Compound; Space group; Case; Method; Remark; Result
LiTiNO; P-6m2; lattice fixed to that of LiHfNO; r2SCAN50; -; calculated smallest direct gap 4.184 eV
Ag2HgSiSTe3; Cm; -; r2SCAN+SOC; -; electron effective mass 0.14 m_e
RhNiAg4; Pmmm; on the lattice of RhPdAg4; BLYP; -; "density of states within about 0.2 eV of the Fermi level 0.797 states/eV per atom; largest spin moment on one atom 0.505 μB"
Na2HOCl; P2_1/m; -; MACE-MPA-0 (machine-learned potential); -; elastic Debye temperature 258.1 K
beta-SeO2; Pmc21; +1.6% biaxial strain in the (001) plane; r2SCAN+D3(BJ); -; calculated smallest direct gap 4.188 eV
HfSn2S4Se2; P-3m1; -; BEEF-vdW; -; lowest optical phonon at the zone centre (negative if imaginary) 14.23 cm⁻¹
Sc4ZrHg; P4/mmm; -; DFT-PBEsol; -; volume 22.4 Å³/atom
CoTe5; P2/m; pressure: 1 GPa; DFT-PBEsol; without LO-TO splitting; highest zone-center phonon 241 cm-1